First-principles data

Task: estimate the ωB97M-V/C-PCM//B3LYP-D4 result for the scission by HF(aq) with CH3COOH(aq) of the Si–N bond in the Si(NH2)3-N(SiH3)2 cluster model of SiN_x (associative reaction path, 1 M etchant as a preformed complex, 3 added explicit waters) (remark: this method missed its lab check).
Answer: Gibbs free energy change from the separated reactants to the fourth intermediate (an adduct) at 25 °C -55.7 kJ/mol, G_rel (TS5, H transfer, 25 °C, zero at separated reactants) -29.5 kJ/mol, relative free energy ΔG of the adduct IM5 at 25 °C (separated reactants taken as zero) -35.8 kJ/mol, ΔG‡ of the Si-N bond-breaking transition state TS6 with respect to the separated reactants at 25 °C -19.4 kJ/mol and G(product complex) − G(separated reactants) at 25 °C -99.8 kJ/mol

Task: estimate the DFT (PBEsol) result for Pca21-phase HfO2 doped with 12.5% La and 6.25% Ge (cation-site basis) and containing 3.12% compensating O vacancies (O-site basis) (zero stress, single Hf26La4Ge2O62 SQS, single domain, axis 1 ∥ long axis, axis 3 ∥ P (fluorite reference)) (remark: not checked against measurements; the polar phase is strongly distorted).
Answer: stress-form piezoelectric constant (e33) -0.98 C m⁻², stress-form piezoelectric constant (e31) -1.31 C m⁻², stress-form piezoelectric constant (e32) -0.48 C m⁻², stress-form piezoelectric constant (e15) -0.12 C m⁻² and stress-form piezoelectric constant (e24) 0.75 C m⁻²

Task: estimate the DFT (PBEsol) result for O diffusion along the coincidence interface of Cu(111) with Ta-terminated WC-type TaN(0001) (matched at 4:3 surface cells, rotated by 30°, TaN strained by -0.6% and -0.6%) (remark: the same calculation in r2SCAN missed its lab check; an idealized interface).
Answer: activation energy for diffusion along [-101] (including any defect formation energy) 1.57 eV, activation energy for diffusion along [1-21] (including any defect formation energy) 1.57 eV, activation energy difference relative to bulk diffusion, along the easiest direction 0.99 eV and Q_gb − Q_v + E_seg (minimum over directions, E_seg < 0 for segregation) -1.75 eV

Q: What does B3LYP-D4/C-PCM give for the second intermediate in the aqueous cleavage of the Si-O bond of Si(CH3)(OH)2-OSiH3 (a cluster model of a low-k organosilicate) by two HF (3 further explicit waters, etchant at 1 mol/L, its parts already together, associative path; at this point: adduct)?
A: The d(Si–O) for the bond to the leaving group is 2.023 Å, the Si–F bond distance (new bond) is 1.696 Å and the ∠(new bond, bond to LG) is 173 deg.

Task: estimate the r2SCAN+rVV10 result for the polar Pca2₁ phase of ZrO2 with 6.25 cat.% Ce (coherently strained (001) film, +3% biaxial, disorder represented by one Zr30Ce2O64 quasirandom cell, single ferroelectric domain, 1-axis long, 3-axis parallel to the fluorite-referenced polarization) (remark: not checked against measurements).
Answer: stress-form piezoelectric constant (e33) -2.66 C m⁻², stress-form piezoelectric constant (e31) -3.85 C m⁻², stress-form piezoelectric constant (e32) -2.52 C m⁻², stress-form piezoelectric constant (e15) -0.69 C m⁻² and stress-form piezoelectric constant (e24) 0.42 C m⁻²

Task: estimate the rev-vdW-DF2//r2SCAN+rVV10 result for the reaction Hf(acac)* + F* + Sn(acac)2(g) → Hf(acac)2* + SnF(acac)(g) at a top Hf atom (originally bonded to 6 F) on glassy HfF4 (cell area 1.39 nm²) (remark: not checked against measurements; a state may be metastable; one site of one small amorphous model).
Answer: reaction energy of the ligand's uptake -0.34 eV

Task: estimate the RPBE result for interstitial H at the metastable form of the coincidence interface of RuAl(110) with O-terminated α-quartz SiO2(0001) (one solute atom per 1.26 nm², matched at 10:6 surface cells, rotated by 0°, SiO2 strained by 1.1% and -1%) (remark: the same calculation in r2SCAN missed its lab check; an idealized interface, with no sites tried inside the SiO2; the partner has distorted; the clean interface may be only metastable; the host has moments that may be an artifact; the interface was relaxed in a higher electronic state; the conductor would break within itself first; the fracture surfaces are metastable; the bare oxygen-rich face may have a lower form).
Answer: Δ(2γ_int) per solute atom in the Rice-Wang model, solute on the RuAl fracture surface (negative = embrittling) 0.11 eV

Q: What does PBE0-D3(BJ) on r2SCAN+rVV10 geometries give for one CO molecule in hydrogenated amorphous silicon (a-Si:H) containing 10% hydrogen (H12Si108 supercell) (energetically preferred site in one glass model, centered 2.88 Å from the nearest atom of the unperturbed network, closest approach C–Si at 2.62 Å) (remark: not checked against measurements; a learned potential made the glass; for the intact gas, which may also react with the glass)?
A: The incorporation energy relative to the isolated gas species (negative if bound) is 0.15 eV.

Task: estimate the PBE0-D3(BJ)//ωB97X-D3(BJ) result for gaseous SiF3(Me-amd) (name: (N,N'-dimethylacetamidinato)trifluorosilane) (remark: not checked against measurements).
Answer: vertical ionisation energy (VIE) 8.74 eV and adiabatic ionization potential 8.36 eV

Q: What does r2SCAN-D4//ωB97X-D3(BJ) give for the gas-phase dissociative ionization e⁻ + C2F5I → CF2ICF2⁺ + F + 2 e⁻ (parent molecule: pentafluoroiodoethane)?
A: The 0 K thermochemical threshold energy is 13.50 eV.

Task: estimate the DFT (r2SCAN) result for an O atom (bonded to 1 In and 2 Ga; 3.35 Å from the defect) at interstitial H (charge +1; as a hydroxyl; nearest metals Ga at 2.3 Å, Zn at 2.6 Å, Ga at 2.9 Å, In at 3.1 Å and Ga at 3.2 Å) in amorphous multicomponent oxide with In, Ga and Zn cations in a mole ratio of 2:2:1 (remark: not checked against measurements; a learned potential made the glass; includes a lasting rearrangement of the glass; without the cell's charged background, about 0.2 eV higher per unit of positive charge; with the core hole its sign may differ).
Answer: initial-state oxygen 1s core-electron binding energy minus its mean value in the film without defects 0.12 eV and defect-induced initial-state shift in the O 1s binding energy of the same atom 0.24 eV

Task: estimate the ωB97M-V//ωB97X-D3(BJ) result for loss of Cl⁻ from gaseous AgCl(CO)⁻ to give Ag(CO) (remark: not checked against measurements).
Answer: dissociation energy D_0 1.55 eV

Q: What does HSE06 ΔSCF on r2SCAN+rVV10 geometries give for an O atom (in CF2O; bonded to C, and to Si of the surface) of reacted COF2 (turned into CHF2O2 (with OH from the slab, on Si)) on α-cristobalite SiO2(101) with 4.9 single silanols per nm² (coverage 0.61 per nm²) (remark: not checked against measurements; other products may be lower)?
A: The O 1s binding energy shift relative to O bonded to C in gas-phase COF2 is -1.70 eV.

Q: What does optB88-vdW//rev-vdW-DF2 give for the splitting of surface-bound SiH into hydrogen and silicon adatoms on the (111) face of rhodium already carrying 7.9 CO per square nanometer (A = 1.01 nm²) (remark: the same calculation in rev-vdW-DF2 missed its lab check on clean surfaces' barriers; the barrier may be too high, as the path starts above the reactants' lowest state; the clean surface's value is doubtful)?
A: The transition-state destabilization relative to the clean surface, both energies referenced to the gas (positive = less stable) is 0.38 eV.

Q: What does rev-vdW-DF2 give for the reaction Ir(MeCp)(chd)(g) + 12 NH3(g) → Ir(s) + 12 HCN(g) + 39/2 H2(g) (chd: 1,3-cyclohexadiene) (remark: this method missed its lab check, putting depositions too far uphill)?
A: The ΔE_el for the reaction is 24.95 eV, the reaction free energy at 200 °C with each gas at 1 bar is 8.49 eV, the reaction free energy at 300 °C with each gas at 1 bar is 6.00 eV and the reaction free energy at 400 °C with each gas at 1 bar is 3.45 eV.

Q: What does r2SCAN+rVV10 give for CoCp2 adsorbed on bare amorphous InGaZnO4 (adsorbed without dissociation, 0.86/nm²) (remark: not checked against measurements; the gap nearly closes, so it's sensitive to the cell and method; one small patch, and a learned potential made the glass)?
A: The electronic adsorption energy ΔE_ads, exothermic negative is -1.66 eV.